First-principles data

Crystal	Symmetry	Case	Method	Remark	E_f [eV]
Y2Cu3Si	Fmmm, no. 69	neutral Vac_Y center (next to 8 Cu and 4 Si), 36-atom supercell, referenced to the pure elements	r2SCAN	-	3.9
BaLa2Zn3	P4/mmm, no. 123	neutral Zn_La center, 24-atom supercell, referenced to the pure elements	WC	doubtful: it includes the strain energy of another functional's geometry	1.7
CuFeI4	C2, no. 5	neutral Vac_I center (site 2 of 2), 36-atom supercell, referenced to the pure elements	BEEF-vdW	doubtful: it includes the strain energy of another functional's geometry	1.5
SnMoTe4	P-6m2, no. 187	neutral Vac_Te center (next to 3 Mo), 24-atom supercell, referenced to the pure elements	r2SCAN+rVV10	-	3.4
AuSbTe2	Cmmm, no. 65	neutral Te_Sb center, 32-atom supercell, referenced to the pure elements	AM05	doubtful: it includes the strain energy of another functional's geometry	-0.1
BaSn5Te6	C2/m, no. 12	neutral Vac_Sn center (site 1 of 3), 36-atom supercell, referenced to the pure elements	HSE06	doubtful: it includes the strain energy of another functional's geometry	1.3
CrPd4Au4	I4/mmm, no. 139	neutral B_i center, 27-atom supercell, referenced to the pure elements	r2SCAN	not the ground state; doubtful: it includes the strain energy of another functional's geometry	0.1
Li2HgHF6	C2/m, no. 12	neutral Vac_Li center, 30-atom supercell, referenced to the pure elements	r2SCAN+SOC	doubtful: it includes the strain energy of another functional's geometry	6.4
Sn4S5Te3	P3m1, no. 156	neutral Vac_S center (site 3 of 5), 36-atom supercell, referenced to the pure elements	LDA	doubtful: it includes the strain energy of another functional's geometry	2.0
LaPt2ZnSi	P4/nmm, no. 129	neutral Pt_Si center, 30-atom supercell, referenced to the pure elements	HSE06	doubtful: it includes the strain energy of another functional's geometry	0.7
SiSn	C2, no. 5	neutral Vac_Si center (site 1 of 3), Sn-rich case, periodic cell with 30 atoms	LDA	doubtful: it includes the strain energy of another functional's geometry	2.7
La2Pd5Ge2	P4/mmm, no. 123	neutral Pd_La center (12-fold site), 36-atom supercell, referenced to the pure elements	BEEF-vdW	doubtful: it includes the strain energy of another functional's geometry	2.4